H-decorated Σ3 (112)[1-10] coherent twin boundary of bcc Mo, interstitial, 8.22 solute atoms per nm²; PBEsol + Landauer transport (remark: the same calculation in r2SCAN missed its lab check on pure metals' clean boundaries; the functionals differ widely on the added resistance); increase in resistance-area product over the clean boundary: 0.014 fΩ m²; areal resistance: 0.656 fΩ m²; mean electron reflectance: 44.8 %; ballistic Landauer conductance per unit area: 0.6838 ×10¹⁵ S/m²
Sn substituting for Si at the Σ11 (113)[1-10] symmetric tilt grain boundary in fluorite CoSi2, 2.13 solute atoms per nm²; r2SCAN + Landauer transport (remark: this method missed its lab check on pure metals' clean boundaries; may not be converged); increase in resistance-area product over the clean boundary: 0.030 fΩ m²; areal resistance: 2.02 fΩ m²; mean electron reflectance: 61.8 %; ballistic Landauer conductance per unit area: 0.3065 ×10¹⁵ S/m²
C solutes at the symmetric Σ7 (21-30)[0001] tilt boundary in hcp Ru, interstitial, 1.64 solute atoms per nm²; LAK + Landauer transport (remark: the same calculation in r2SCAN missed its lab check on pure metals' clean boundaries; may not be converged); increase in resistance-area product over the clean boundary: 0.068 fΩ m²; areal resistance: 0.647 fΩ m²; mean electron reflectance: 48.8 %; ballistic Landauer conductance per unit area: 0.7536 ×10¹⁵ S/m²
Zn-on-Ni substitutional defect at a CsCl-type NiAl Σ5 (310)[001] symmetric tilt CSL boundary, 3.86 solute atoms per nm²; LAK + Landauer transport (remark: the same calculation in r2SCAN missed its lab check on pure metals' clean boundaries; the solute changed the boundary's structure; may not be converged); increase in resistance-area product over the clean boundary: 0.197 fΩ m²; areal resistance: 0.792 fΩ m²; mean electron reflectance: 44.1 %; ballistic Landauer conductance per unit area: 0.5573 ×10¹⁵ S/m²
Cl substituting for Al at the Σ3 (112)[11̄0] symmetric tilt grain boundary in CsCl-type RuAl, 2.29 solute atoms per nm²; PBEsol + Landauer transport (remark: the same calculation in r2SCAN missed its lab check on pure metals' clean boundaries; may not be converged); increase in resistance-area product over the clean boundary: 0.317 fΩ m²; areal resistance: 0.939 fΩ m²; mean electron reflectance: 56.2 %; ballistic Landauer conductance per unit area: 0.5986 ×10¹⁵ S/m²
sulfur at a Σ5 coincidence-site-lattice symmetric tilt boundary in fcc Rh, (310) plane and [001] tilt axis, interstitial, 1.09 solute atoms per nm²; PBEsol + Landauer transport (remark: the same calculation in r2SCAN missed its lab check on pure metals' clean boundaries; may not be converged); increase in resistance-area product over the clean boundary: -0.012 fΩ m²; areal resistance: 0.531 fΩ m²; mean electron reflectance: 55.5 %; ballistic Landauer conductance per unit area: 1.045 ×10¹⁵ S/m²
Al at the Σ27 (115)[1-10] symmetric tilt grain boundary in fcc Cu, substituting for Cu, 3.01 solute atoms per nm²; PBEsol + Landauer transport (remark: the same calculation in r2SCAN missed its lab check on pure metals' clean boundaries; may depend on the cell's size; may not be converged; the boundary changed form in its last relaxation); increase in resistance-area product over the clean boundary: 0.062 fΩ m²; areal resistance: 0.183 fΩ m²; mean electron reflectance: 17.2 %; ballistic Landauer conductance per unit area: 0.9378 ×10¹⁵ S/m²
C impurity at the fcc Ir Σ9 (221)[1-10] symmetric tilt GB, interstitial, 1.13 solute atoms per nm²; LAK + Landauer transport (remark: the same calculation in r2SCAN missed its lab check on pure metals' clean boundaries; may not be converged); increase in resistance-area product over the clean boundary: 0.036 fΩ m²; areal resistance: 0.711 fΩ m²; mean electron reflectance: 57.8 %; ballistic Landauer conductance per unit area: 0.8133 ×10¹⁵ S/m²